Calculated properties

| Formula | Case | Theory | Remark | Result |
|---|---|---|---|---|
| ZrO<sub>2</sub>, polar orthorhombic phase (Pca21) | +3% biaxial strain relative to the polar phase's (101) plane, lowest-energy orientation for this phase | DFT-LDA | not checked against measurements | shortest pseudocubic lattice parameter 5.044 angstrom; length of the middle pseudocubic axis 5.167 angstrom; longest pseudocubic axis 5.227 angstrom |
| ferroelectric orthorhombic hafnium(IV) oxide | silicon–tantalum defect pair (Si<sub>Hf</sub>–Ta<sub>Hf</sub>), lowest-energy configuration for each charge state | r2SCAN meta-GGA | not checked against measurements | algebraically smallest eigenvalue of P<sub>ij</sub>, the elastic dipole tensor, in the +1 charge state with E<sub>F</sub> at the valence-band edge (positive if the crystal expands) -14.9 eV; P<sub>2</sub> (principal elastic dipole components ordered P<sub>1</sub> ≤ P<sub>2</sub> ≤ P<sub>3</sub>, positive = expansive), q = +1, E<sub>F</sub> = E<sub>VBM</sub> -4.0 eV; largest principal value of the elastic dipole tensor in charge state +1 with the Fermi level at the VBM (positive for lattice expansion) 7.3 eV |
| amorphous As2Se3 | one CO2 molecule, at one cell's lowest site, centred 2.81 Å from the nearest atom of the undisturbed glass, closest contact O to As 3.11 Å, at rest | r²SCAN+rVV10 | a learned potential made the glass | 7th highest harmonic normal-mode frequency of the gas species with the glass network fixed 110 1/cm; 8th highest harmonic normal-mode frequency of the gas species with the glass network fixed 90 1/cm; 9th highest harmonic normal-mode frequency of the gas species with the glass network fixed 70 1/cm |
| indium monophosphide (InP) | oxygen–hydrogen defect pair (O<sub>P</sub>–H<sub>i</sub>), charge +2, Cs symmetry, local vibrational mode: the 3rd highest of 5, a bend or wag of H across its bond to O | r2SCAN meta-GGA | the structure may be metastable in r2SCAN | mode frequency (harmonic) 617 1/cm; harmonic wavenumber for a supercell of 64 lattice sites with single-k-point sampling 619 1/cm; wavenumber ν̃ in the harmonic approximation for ²H on the defect's H site 450 1/cm; harmonic vibrational frequency with ¹⁸O substituted for ¹⁶O at the defect O atom 615 1/cm |